DFT results

[DFT (PBEsol)] YSc4N5 (space group R-3m), +1% uniaxial strain along [0001]: E_strain = 1.311 meV per atom, uniaxial stress (tension positive) = 3.764 GPa
[PET-OMAD-S (machine-learned potential)] Ti4InAlN2 (space group P-6m2), +1.2% biaxial strain in the (11-20) plane: E_strain = 3.435 meV per atom, ⟨σ_∥⟩ (tension positive) = 3.377 GPa
[DFT (PBE)] ordered Si0.375Ge0.625 (space group Pm), +1% biaxial strain parallel to (010): E_strain = 2.273 meV per atom, ⟨σ_∥⟩ (tension positive) = 1.618 GPa
[DFT (PBEsol)] B1 CsI, +2% biaxial strain parallel to (111): E_strain = 1.301 meV per atom, ⟨σ_∥⟩ (tension positive) = 0.189 GPa
[r2SCAN meta-GGA] In3PAsSb (space group Cm), +3% uniaxial strain along [100]: E_strain = 7.016 meV per atom, uniaxial stress (tension positive) = 2.537 GPa
[PBE+D3(BJ)-ATM] ordered Zr0.5Ti0.5SSe (space group P3m1), -1.5% biaxial strain parallel to (0001): E_strain = 3.888 meV per atom, ⟨σ_∥⟩ (tension positive) = -1.909 GPa
[DFT (PBE)] WVS2Te2 (space group P3m1), +3% biaxial strain parallel to (0001) (remark: doubtful: it includes the strain energy of another functional's geometry): E_strain = -8.959 meV per atom
[DFT (PBE)] PbGa2O4 (space group Cc), +1.5% biaxial strain parallel to (001): E_strain = 2.449 meV per atom, ⟨σ_∥⟩ (tension positive) = 1.803 GPa
[PET-OMat-S (machine-learned potential)] Pd3Ag3Sn2 (space group Pmm2), under +6.75% shear between [010] and [100]: E_strain = 6.078 meV per atom, tangential stress = 1.587 GPa
[GFN1-xTB (tight binding)] C, two-dimensional structure, +0.5% in-plane uniaxial strain perpendicular to the shortest lattice vector (remark: doubtful: the k-mesh, or the interpolation on it, may be too coarse): E_strain = 0.526 meV per atom, uniaxial stress (tension positive) = 1.508 N/m
[MACE-MPA-0 (machine-learned potential)] LiAlH4 (space group P-43m), +0.75% biaxial strain parallel to (110): E_strain = 0.113 meV per atom, ⟨σ_∥⟩ (tension positive) = 0.209 GPa
[GFN1-xTB (tight binding)] ordered In0.75Ga0.25N (space group Cm), +1.2% biaxial strain parallel to (100): E_strain = 2.134 meV per atom, ⟨σ_∥⟩ (tension positive) = 1.733 GPa